Computed values

Crystal	Space group	Case	Method	Remark	Distance from the Sr atom to its nearest neighbour, F (charge +2) [Å]	Displacement of the Sr atom from the lattice site (charge +2) [Å]	Distance from the Sr atom to its nearest neighbour, F (charge 0) [Å]	Displacement of the Sr atom from the lattice site (charge 0) [Å]	Distance from the Sr atom to its nearest neighbour, F (charge -1) [Å]	Displacement of the Sr atom from the lattice site (charge -1) [Å]
α-AlF3	R-3c	Sr on Al's site	DFT-r2SCAN	this charge state isn't settled	2.19	0.92	2.23	0.23	2.24	0.03